interstitial C near SiO2 on the (0001)/(000-1) faces of 4H-SiC, model 3, interface 2 of SiO2 on C-face 4H-SiC (000-1), 5.4 Å into the 4H-SiC, coordinated by 1 C and 2 Si in charge state +2 and by 4 Si in charge state -2 / r²SCAN (remark: one site in one model; the same calculation in HSE06 missed its lab check) / +2/+1 CTL referenced to the 4H-SiC VBM 0.45 eV / +1/0 CTL referenced to the 4H-SiC VBM 1.14 eV / 0/-1 CTL referenced to the 4H-SiC VBM 2.37 eV